DFT results

Formula, Case, Theory, Remark, Ga 1s XPS binding energy shift (initial-state approximation) referenced to the mean of all Ga sites in the defect-free film [eV], "Ga 1s binding energy shift in the initial-state approximation, relative to the same atom without the defect [eV]"
amorphous InGaZnO4 with a low mass density of 5.53 g cm⁻³, "Ga atom (bonded to 4 O; 3.72 Å from the defect) at interstitial H (charge -1; as H on metal; nearest metals Zn at 1.8 Å, In at 1.9 Å, Ga at 2.6 Å, Zn at 2.7 Å and Ga at 3.4 Å)", r²SCAN, "not checked against measurements; a learned potential made the glass; usually not the lowest form at this charge; without the cell's charged background, about 0.2 eV higher per unit of positive charge; with the core hole its sign may differ", 0.15, -0.13